{"formula": "Y3InC", "sg": "Pm-3m, #221", "xc": "r²SCAN", "ε″ (interband, 0.5 eV)": 23, "ε″ (interband, 0.75 eV)": 18, "ε″ (interband, 1 eV)": 15, "ε″ (interband, 1.25 eV)": 14, "ε″ (interband, 1.5 eV)": 15, "ε″ (interband, 2 eV)": 16}
{"formula": "RbCdAs", "sg": "P6_3/mmc, #194", "xc": "r2SCAN + spin-orbit coupling", "valence-band spin splitting Δ_v [meV]": 0.00, "valence-band spin-splitting constant [eV Å]": 0.00, "CB spin splitting [meV]": 0.00, "conduction-band spin-splitting coefficient α [eV Å]": 0.00}
{"formula": "MoIrP", "sg": "Pnma, #62", "xc": "r²SCAN", "partial DOS of Mo 4d states at E_F per eV and Mo atom": 0.31, "partial DOS of Ir 5d states at E_F per eV and Ir atom": 0.20, "partial DOS of P 3p states at E_F per eV and P atom": 0.031}
{"formula": "Na2CaThSe4", "sg": "P2/m", "xc": "r2SCAN + spin-orbit coupling", "SOC-corrected r2SCAN band gap [eV]": 2.27}